{"formula": "CrAl3O6", "sg": "No. 146", "case": "P = 1.5 GPa", "xc": "SCAN", "remark": "doubtful: the k-points may have missed a band edge, or a crossing of bands", "electron effective mass m* [m0]": 3.06}
{"formula": "ordered Cd0.5Zn0.5Se0.5Te0.5", "sg": "No. 156", "xc": "DFT (PBE)", "electron effective mass m* [m0]": 0.07}
{"formula": "LiVF3", "sg": "No. 148", "case": "+1% (0001) biaxial strain, out-of-plane dimension fixed", "xc": "WC", "remark": "doubtful", "electron effective mass m* [m0]": 4.81}
{"formula": "BaMgGe", "sg": "No. 216", "xc": "r2SCAN meta-GGA", "electron effective mass m* [m0]": 0.09}
{"formula": "Zn2Sn2P3As", "sg": "C2", "case": "+1% biaxial strain in the (010) plane", "xc": "PBEsol+U", "electron effective mass m* [m0]": 0.06}
{"formula": "ordered Zr0.5Hf0.5O2", "sg": "No. 119", "case": "fixed ZrTiO4 cell", "xc": "DFT (PBEsol)", "electron effective mass m* [m0]": 0.55}
{"formula": "ordered Ge0.5Si0.5O2", "sg": "No. 4", "case": "(001) biaxial strain, ε = -1.5%", "xc": "DFT (PBE)", "electron effective mass m* [m0]": 0.58}
{"formula": "TaNbO5", "sg": "P2/m", "case": "+2.4% biaxial strain in the (001) plane, other dimensions held", "xc": "r2SCAN meta-GGA", "remark": "doubtful", "electron effective mass m* [m0]": 1.37}
{"formula": "ZnGeO2", "sg": "Cmc21", "xc": "TASK", "electron effective mass m* [m0]": 0.36}
{"formula": "cubic CsGeBr3", "sg": "No. 221", "xc": "AM05", "electron effective mass m* [m0]": 0.10}
{"formula": "monoclinic LiYO2", "case": "uniaxial [010] strain of -1.2%", "xc": "DFT (PBEsol)", "electron effective mass m* [m0]": 0.48}
{"formula": "Cu2InAlO4", "sg": "C2/m", "xc": "PBE+U+D3", "electron effective mass m* [m0]": 0.46}
{"formula": "Ca5OS4", "sg": "No. 139", "xc": "DFT-LDA", "electron effective mass m* [m0]": 0.41}
{"formula": "LiLaHfTiO6", "sg": "No. 216", "case": "P = 10 GPa", "xc": "r2SCAN meta-GGA", "electron effective mass m* [m0]": 0.63}
{"formula": "ordered W0.25Mo0.75O2", "sg": "No. 187", "case": "uniaxial [1-100] strain of -1%", "xc": "DFT-LDA", "electron effective mass m* [m0]": 0.64}
{"formula": "RbSrLaWO6", "sg": "No. 216", "xc": "revPBE", "electron effective mass m* [m0]": 0.72}
{"formula": "Sr2TiSnO6", "sg": "No. 123", "xc": "DFT (PBEsol)", "remark": "doubtful", "electron effective mass m* [m0]": 0.64}
{"formula": "ordered ZnS0.5Se0.5", "sg": "No. 156", "xc": "MS2", "electron effective mass m* [m0]": 0.16}
{"formula": "Ca2OF2", "sg": "No. 65", "xc": "TPSS", "electron effective mass m* [m0]": 0.64}
{"formula": "ZrGeO4", "sg": "P-4m2", "xc": "DFT (PBE)", "electron effective mass m* [m0]": 0.26}
{"formula": "Cs2LiLuCl6", "sg": "No. 166", "xc": "rSCAN", "electron effective mass m* [m0]": 1.17}
{"formula": "CdSnGe2O7", "sg": "No. 5", "xc": "DFT-LDA", "electron effective mass m* [m0]": 0.24}
{"formula": "AlB3N2As2", "sg": "Pmm2", "xc": "rev-vdW-DF2", "electron effective mass m* [m0]": 0.47}
{"formula": "Sr2BN2I", "sg": "No. 166", "xc": "DFT (PBE)", "electron effective mass m* [m0]": 0.37}